First-principles data

strontium phosphide Sr3P2 (#164), (10-10) facet, 4.4 Å film; WC; work function 2.68 eV